{"formula": "low-density amorphous structure of InGaZnO₄ at 5.53 grams per cubic centimetre", "case": "Zn atom (bonded to 4 O at 1.93 to 2.06 Å), sample 1, generated by quenching, no defect introduced", "xc": "HSE06 on r²SCAN geometries", "remark": "such values missed their lab check; a learned potential made the glass", "quadrupole coupling C_Q of ⁶⁷Zn [MHz]": -22.8}
{"formula": "Ir", "sg": "Fm3̄m", "case": "under (001)[110] shear, all other stress components relaxed", "xc": "DFT (r2SCAN)", "remark": "past the first instability in r2SCAN", "distance between the Ir-Ir neighbours that the load stretches most (at 10.5% shear strain) [Å]": 2.842, "distance between the Ir-Ir neighbours that the load stretches most (at 14% shear strain) [Å]": 2.892, "distance between the Ir-Ir neighbours that the load stretches most (at 17.5% shear strain) [Å]": 2.946, "distance between the Ir-Ir neighbours that the load stretches most (at 21% shear strain) [Å]": 3.004}
{"formula": "Li₂CuAs", "sg": "P6₃/mmc", "case": "r2SCAN-optimized geometry", "xc": "PBEsol + Boltzmann transport with a constant relaxation time", "remark": "the same calculation in r2SCAN missed its lab check on Hall coefficients for a constant mean free path; so anisotropic that a polycrystal's value can lie far from the mean", "ordinary weak-field Hall coefficient at 295 K (negative if electron-like) (field along a) [×10⁻¹⁰ m³/C]": -30.3, "ordinary weak-field Hall coefficient at 295 K (negative if electron-like) (field along c) [×10⁻¹⁰ m³/C]": 23.9, "ordinary weak-field Hall coefficient at 295 K (negative if electron-like) (averaged over directions) [×10⁻¹⁰ m³/C]": -12.3}
{"formula": "neutral Li atom interacting with a neutral Mn atom in vacuum", "case": "unrestricted formalism, lowest electronic state obtained", "xc": "scalar-relativistic Hartree-Fock", "remark": "unlike r2SCAN's", "net number of unpaired spins (0.45 Å apart)": 2, "net number of unpaired spins (0.5 Å apart)": 2, "net number of unpaired spins (0.6 Å apart)": 2, "net number of unpaired spins (0.7 Å apart)": 2, "net number of unpaired spins (0.8 Å apart)": 2, "net number of unpaired spins (0.9 Å apart)": 2}
{"formula": "bare Pt(111)", "case": "one impact of a neutral 14.3 eV Xe atom, incident at 45° from the normal, on a line that passes 1.30 Å from Pt at the top and 0.93 Å from Pt at the top, slab at 0 K", "xc": "r²SCAN molecular dynamics", "remark": "one trajectory, not a mean", "kinetic energy of the atoms that stay (at the run's end, after 340 fs) [eV]": 2.74, "gain in potential energy (at the run's end, after 340 fs) [eV]": 1.92, "energy carried off by the damping that stands for the surrounding solid (at the run's end, after 340 fs) [eV]": 2.11}
{"formula": "the gas-phase dissociation OCH3 → CH3 + O", "case": "parent molecule: methoxy radical", "xc": "PBE0-D3(BJ)//ωB97X-D3(BJ)", "remark": "not checked against measurements", "bond dissociation energy at 0 K [eV]": 3.92}
{"formula": "TiBr₃* -> TiBr₂* + Br* on γ-TiAl(110) with Al termination", "xc": "rev-vdW-DF2", "remark": "this method missed its lab check", "activation barrier from the adsorbed reactant [eV]": 0.35}
{"formula": "a-Si₃N₄ with 4.3 NH₂/nm² and 4.3 NH/nm²", "case": "reaction [C2H2N3]* + Ru(tmm)(CO)3 → [C2H2N3]Ru(tmm)(CO)2* + CO (Ru(tmm)(CO)3 = tricarbonyl(trimethylenemethane)ruthenium) at a full inhibitor layer of 1,2,4-triazole (bound by triazole + NH2* → C2H2N3* + NH3; 3.4 per nm²), less one molecule per cell,, at a gas pressure of 10 Pa, in a 1.16 nm² simulation cell", "xc": "transition-state theory on r²SCAN+rVV10", "remark": "not checked against measurements; from a constrained structure, not a true saddle; its edge-sharing tetrahedra may be unusually reactive; one patch of a glass that a learned potential made; the separated products may be too high; the slab has a lower form; with estimated vibrations", "log10 of the net rate per site in s⁻¹, ignoring competing reactions (150 °C)": -4.1, "log10 of the net rate per site in s⁻¹, ignoring competing reactions (250 °C)": -3.3, "log10 of the net rate per site in s⁻¹, ignoring competing reactions (350 °C)": -2.8}